Crystal, Symmetry, System, Functional, Remark, Isotropic surface stress f (tensile positive) [N/m]
CaAsO3, P-1, "(100) surface, ending in 2 O over O", r²SCAN, -, 0.8
Ru2Zn3Sn2 (101) surface, "Pnma, No. 62", Zn termination above Ru, r²SCAN, -, 2.1
B2 YZn (110) surface, "Pm-3m, No. 221", YZn termination above YZn, r²SCAN, -, 1.1
ScPt2Sn (100) surface, "Fm-3m, No. 225", half a layer of Pt termination above ScSn, r²SCAN, -, 1.5
Nb3AsTe3 (11-20) surface, "P6_3/m, No. 176", "Te termination above NbTe2, Nb and Nb", r²SCAN, -, 0.3
Cu2GeTe3 (010) surface, "Imm2, No. 44", CuTe termination above GeTe, r²SCAN+rVV10, -, -0.1
LaMgGa (10-10) surface, "P-62m, No. 189", La termination above Ga, r²SCAN, -, 1.0
Mn3SnN antiperovskite (110) surface, -, half a layer of Mn termination above MnSnN, r²SCAN, -, 1.1
Ir2NiSi (101) surface, "I4/mcm, No. 140", Ir termination above NiSi, r²SCAN, -, 4.1
Pb2Bi2Te5 (10-10) surface, "P-3m1, No. 164", Te (out of BiTe2) termination above BiTe (out of BiTe2) and Pb2Te, r²SCAN+rVV10, -, 0.6
Nb2AlC MAX phase (10-11) surface, -, half a layer of C termination above Al, r²SCAN, -, 1.1
ScFeB4 (100) surface, "Pbam, No. 55", "B (out of ScFeB) termination above B, ScFe (out of ScFeB) and B", r²SCAN, -, 1.1
MnAlGe (210) surface, "Pnma, No. 62", MnAlGe termination above MnAlGe, r²SCAN, -, 1.1
columbite-type MgNb2O6 (010) surface, -, 6 O termination above Mg, r²SCAN, -, 0.9
SrAg2Al3, P6/mmm, "(10-11) surface, ending in half a plane of Al over Ag", r²SCAN, -, 0.6
half-Heusler TbNiSb (100) surface, -, half a layer of Ni termination above TbSb, r²SCAN, 4f levels left out, 0.0